DFT results

Task: estimate the PBEsol result for AgBSe2(110) surface [No. 122] (10.0 Å film).
Answer: ionisation energy 5.38 eV

Task: estimate the r2SCAN+D3(BJ)-ATM result for LaTaN2O(010) surface [No. 11] (3.9 Å film).
Answer: ionisation energy 4.36 eV

Task: estimate the HSE06 result for the point defect Bi_{Zn} in Mg2ZnO3 [No. 123] (1 in 8).
Answer: calculated largest spacing between adjacent energy levels near the Fermi level 2.420 eV and calculated highest occupied to lowest unoccupied eigenvalue gap 0.000 eV

Q: What does r2SCAN+SOC give for ordered Zr2Al0.25In0.75 [No. 44]?
A: The electronic density of states near the Fermi level (within about 0.4 eV) is 0.920 states/eV per atom.

Q: What does rev-vdW-DF2 give for the point defect Lu_{Ba} in ordered Ba0.5Ca0.5NiSi [No. 99] (1 in 4)?
A: The electronic density of states near the Fermi level (within about 0.4 eV) is 0.704 states/eV per atom.

Q: What does PBEsol give for the (100) surface of CaPd2GeSi [I4mm] (6.3 Å film)?
A: The specific surface energy is 1.25 J/m2.

Q: What does optB86b-vdW give for Co substituting for Fe (site 3 of 3) in W2Fe3Al2 [R3m] (1 in 12) (remark: doubtful: the moment doesn't fit the electron count, so bands are partly filled on this k-mesh)?
A: The calculated highest occupied to lowest unoccupied eigenvalue gap is 0.000 eV.

Task: estimate the PBEsol result for SnSi3C(11-20) surface [No. 160] (7.4 Å film) (remark: doubtful: the cell isn't fully relaxed).
Answer: electronic density of states near the Fermi level (within about 0.2 eV) 0.262 states/eV per atom

Task: estimate the HSE06+D3(BJ) result for the point defect V_{O}× in ThOI2 [No. 160] (28-atom cell).
Answer: calculated largest spacing between adjacent energy levels near the Fermi level 1.666 eV and calculated highest occupied to lowest unoccupied eigenvalue gap 1.012 eV

Task: estimate the SCAN result for Si substituting for S in zinc-blende ZnS [F-43m] (1 in 16).
Answer: net magnetic moment of the simulation cell (spin only) 2 μB and maximum site-projected spin moment 0.365 μB

Q: What does PBEsol give for Fe(111) surface [No. 225] (5.9 Å film)?
A: The electronic density of states near the Fermi level (within about 0.2 eV) is 1.794 states/eV per atom and the spin polarization near the Fermi level is 35.33 %.

Task: estimate the LDA result for Os3Pd4 [C2/m] (remark: doubtful: it includes the strain energy of another functional's geometry).
Answer: E_form 0.18 eV atom⁻¹